Computed values

NaSrPb3B3N6 in R-3m by DFT (r2SCAN) => enthalpy of formation -0.4 eV atom⁻¹
rhombohedral Bi₂Sb₂S₃ in R3̄m, #166, neutral S vacancy (VS) (6-fold site), 28-atom supercell, elemental reference states by rVV10 => energy of formation 2.3 eV
monoclinic SnInI₃ in C2/m, #12 by DFT (r2SCAN) => theoretical electronic band gap 1.7 eV
Mn2IrGa in P4/mmm, Ge substituting for Ga, 1 in 8 by DFT (PBEsol) (remark: not the ground state) => net magnetic moment of the simulation cell (spin only) 41.26 Bohr magnetons, largest on-site spin moment 2.473 Bohr magnetons
cubic Bi₃Yb₄ in I4̄3d, #220, neutral Yb vacancy (VYb), simulation box of 28 atoms by DFT (r2SCAN) (remark: doubtful: the average over energy may be far from the value at the Fermi level itself, and can even change the other way) => electronic density of states near the Fermi level (within about 0.4 eV) 7.892 states/eV per atom
tetragonal Ag₃AuY₂(110) surface in P4mm, #99, 10.4 Å thick layer by DFT (PBEsol) => surface formation energy 1.1 J m-2
rhombohedral FeLiO₃ in R3̄, #148, neutral antisite Li on the Fe sublattice (LiFe), simulation box of 40 atoms by DFT (r2SCAN) => net magnetic moment of the simulation cell (spin only) 3 Bohr magnetons, largest on-site spin moment 2.453 Bohr magnetons
orthorhombic ZnPb₃STe₃ in Amm2, #38 by hybrid DFT (HSE06) => average electron effective mass 0.22 m_e
tetragonal Pd₂La₂Ca(100) surface in P4/mbm, #127, 11.9 Å thick layer by PET-OMAD-S (machine-learned potential) => surface formation energy 0.8 J m-2
AuCu4 in Immm by DFT (PBEsol) => θD from elastic constants 300.5 K
monoclinic Ga₄TeS₃ in Cm, #8, sheet, thickness of 2 layers by HISS+SOC => theoretical minimum direct band gap 2.193 eV
CaMn2SnO6 in R3, Co substituting for Mn (site 2 of 2), 1 in 8 by DFT (r2SCAN) => net magnetic moment of the simulation cell (spin only) 30 Bohr magnetons, largest on-site spin moment 4.093 Bohr magnetons
hexagonal Cr₆ScGe₆(101̄1) surface in P6/mmm, #191, 7.6 Å thick layer by DFT (LDA) (remark: doubtful: the cells may be in different spin or electronic states, so their differences needn't come from the stated change) => electronic density of states near the Fermi level (within about 0.2 eV) 0.805 states/eV per atom
monoclinic AlGaIrCa(001) surface in C2/m, #12, 21.3 Å thick layer by DFT (r2SCAN) => avg. NN distance rNN 2.596 Å, film thickness (nucleus to nucleus) 20.45 Å, shortest interatomic distance d_min 2.442 Å
orthorhombic PdRb₂F₃Cl in Amm2, #38 by DFT (r2SCAN) => lattice parameter a 3.806 Å, unit-cell parameter b 9.941 Å, unit-cell parameter c 8.302 Å
trigonal Zn₂CaP₂(101̄1) surface in P3̄m1, #164, 6.1 Å thick layer by DFT (r2SCAN) => surface formation energy 1.0 J m-2
stannite copper cadmium tin selenide in I4̄2m, #121, Ge at the Sn position (GeSn), 1 of 4 replaced by DFT (r2SCAN) => substitutional energy 0.3 eV
tetragonal Ga₂CoMn in P4/mmm, #123, Ni at the Co position (NiCo), 1 of 8 replaced by DFT (r2SCAN) (remark: doubtful) => lattice parameter a 2.796 Å, unit-cell parameter c 6.558 Å, average nearest-neighbor distance at the 12-coordinate dopant site 2.582 Å, change in cell volume per atom 0.215 %
Cd2OS in P3m1, neutral Cd vacancy (next to 1 O), 36-atom cell, from the pure elements by MACE-MPA-0 (machine-learned potential) => energy of formation 2.8 eV
rhombohedral WIn₂TlO₃F₃ in R3, #146 by r2SCANh (remark: doubtful: it includes the strain energy of another functional's geometry) => energy relative to the composition-weighted average of Tl₃WO₃F₃ and In₃WO₃F₃ in their R3 forms 0.767 meV atom⁻¹
rhombohedral Al₃Ga₂In₂N₇ in R3m, #160 by DD-RSH-CAM => theoretical maximum gap around the Fermi energy 2.292 eV, theoretical highest occupied to lowest unoccupied eigenvalue gap 2.292 eV
monoclinic Zr₂Hf₂N₃ in Cm, #8, S at the N position (SN) (site 3 of 6), 1 of 18 replaced by DFT (PBEsol) (remark: doubtful: the cells may differ in a second way, such as a distortion that only some of them made, so their differences needn't come from the stated change) => lattice parameter a 5.582 Å, unit-cell parameter b 3.196 Å, unit-cell parameter c 21.29 Å
tetragonal Ga₃PtBa(100) surface in I4mm, #107, 13.4 Å thick layer by r2SCAN-L => electronic density of states near the Fermi level (within about 0.2 eV) 0.590 states/eV per atom
HfCrRuAl in F-43m, (110) surface, 11.0 Å film by mBEEF => E_vac − EF 4.5 eV